DFT results

formula, system, theory, remark, quadrupole coupling constant C_Q of ¹¹⁵In [MHz], EFG asymmetry parameter η
amorphous InGaZnO4, "In atom (with a share of the trapped electrons; neighbours O at 2.14, 2.20, 2.30 and 2.36 Å; nearest metal In at 2.93 Å; 2.85 Å from the defect) at interstitial H (charge -1; as a hydroxyl; nearest metals Ga at 2.5 Å, In at 2.7 Å, In at 2.9 Å, In at 2.9 Å and Zn at 3.0 Å)", HSE06 on r2SCAN geometries, "such values missed their lab check, which had only other elements; a learned potential made the glass; it may ionize in a larger cell; metals trap two of the electrons, and in HSE06 such forms are almost never as stable as charge +1; includes a lasting rearrangement of the glass", 166, 0.62